Calculated properties

[DFT (LDA)] CaSrO2 [P4/mmm]: E_form = -3.3 eV atom⁻¹
[PBE+U] Co2CsO4Rb3 [P-1, triclinic]: E_form = -1.4 eV atom⁻¹
[DFT-PBEsol] AlBi3O6 [Imm2, orthorhombic]: E_form = -1.6 eV atom⁻¹
[DFT-PBE] Ga2Ni9Sm [R-3m, rhombohedral]: E_form = -0.2 eV atom⁻¹
[DFT (LDA)] CN2Zr3 [C2/m, monoclinic], C2/m order with 50% unlike pairs (remark: doubtful: it includes the strain energy of another functional's geometry): E_form = -1.8 eV atom⁻¹
[DFT-PBEsol] C5PbSi4 [P3m1, trigonal]: E_form = 0.2 eV atom⁻¹
[DFT-r2SCAN] AlO3Sb [P4mm, tetragonal] (remark: doubtful: it includes the strain energy of another functional's geometry): E_form = -2.2 eV atom⁻¹
[DFT-PBE] O6SnSr2Zr [Amm2, orthorhombic] (remark: doubtful: it includes the strain energy of another functional's geometry): E_form = -2.7 eV atom⁻¹